{"formula": "TlPbGaBr6", "sg": "P3", "xc": "MS2", "theoretical minimum direct band gap [eV]": 2.731}
{"formula": "PtCuAsS2", "sg": "Cmc21", "xc": "DFT (PBEsol)", "electronic density of states near the Fermi level (within about 0.4 eV) [states/eV per atom]": 0.209, "Γ-point frequency of the computational cell's topmost phonon branch [1/cm]": 369.8}
{"formula": "Ag2GeSeTe", "sg": "P21/m", "xc": "DFT (PBEsol)", "formation energy [eV/atom]": -0.04}
{"formula": "Ba4BiAsO8", "sg": "Cmmm", "xc": "GW (G0W0@r²SCAN)", "theoretical energy gap [eV]": 2.98}
{"formula": "Rb3AuCl2", "sg": "I4/mmm", "xc": "HSE06 hybrid DFT", "formation energy [eV/atom]": -1.42}
{"formula": "K2Li4BiSb", "sg": "Pmm2", "xc": "HSE06 hybrid DFT", "volume [Å³/atom]": 28.3}
{"formula": "CaMg3H4As4", "sg": "P2", "xc": "vdW-DF-cx", "orientationally averaged effective hole mass (harmonic average) [m0]": 0.284}
{"formula": "LaYRu2Co2B4", "sg": "C222", "xc": "DFT (PBEsol)", "formation energy [eV/atom]": -0.50}
{"formula": "Zn2Cd4SeTe5", "sg": "P3m1", "case": "(0001) in-plane biaxial strain of -3%", "xc": "BEEF-vdW", "theoretical energy gap [eV]": 0.33}
{"formula": "NaLaO2", "sg": "R3m", "xc": "r2SCAN meta-GGA", "theoretical density [g cm⁻³]": 4.757, "average distance from each atom to its closest neighbor [Å]": 2.465, "unit cell dimension a [Å]": 3.625, "lattice parameter c [Å]": 17.84, "mean bond length between the Na site and its 6 nearest neighbours [Å]": 2.719}
{"formula": "MgTiIrIn", "sg": "F-43m", "xc": "SCAN+rVV10", "orientationally averaged effective hole mass (harmonic average) [m0]": 0.663}
{"formula": "ordered Cd0.5Hg0.5Se0.25Te0.75", "sg": "Pmm2", "xc": "HSE06 hybrid DFT", "theoretical energy gap [eV]": 0.58}
{"formula": "Hf2ZrN2", "sg": "C2/m", "xc": "HSE06 hybrid DFT", "theoretical energy gap [eV]": 0.00}
{"formula": "Ag2ZnSiS4", "sg": "I-4", "xc": "DFT-LDA", "remark": "doubtful: it includes the strain energy of another functional's geometry", "formation energy [eV/atom]": -0.55}
{"formula": "Rh2CuSn", "sg": "P4/mmm", "xc": "r²SCAN+SOC", "electronic density of states near the Fermi level (within about 0.2 eV) [states/eV per atom]": 0.581, "average electron speed at the Fermi level [10⁵ m/s]": 2.869}
{"formula": "LiYS2", "sg": "P3m1", "xc": "DFT (PBEsol)", "static dielectric constant ε0": 12.1}